DFT results

Q: What does r2SCAN shifted to the HSE06 gap give for tetragonal BeZnS<sub>2</sub> (P-4m2)?
A: The n<sub>⊥c</sub> (λ = 589 nm) is 2.33 and the refractive index n in the crystallographic c direction at λ = 589 nm is 2.36.

Q: What does r2SCAN+U shifted to the HSE06 gap give for rhombohedral PtNiSr<sub>3</sub>O<sub>6</sub> (R-3c)?
A: The n<sub>⊥c</sub> (λ = 589 nm) is 2.07 and the refractive index n in the crystallographic c direction at λ = 589 nm is 2.18.

Task: estimate the r2SCAN+U shifted to the HSE06 gap result for triclinic Mo<sub>4</sub>Y<sub>3</sub>LaO<sub>14</sub> (P-1).
Answer: refractive index at 589 nm in a direction 46° from the b axis 2.27, refractive index at 589 nm in a direction 38° from the a axis 2.28 and refractive index (589 nm, 15° from c) 2.41

Q: What does r2SCAN+U+rVV10 shifted to the HSE06 gap give for TiIBr (Pmn21)?
A: The RI at 589 nm (along a) is 2.22, the refractive index n along [010] at λ = 589 nm is 2.16 and the refractive index n in the crystallographic c direction at λ = 589 nm is 2.07.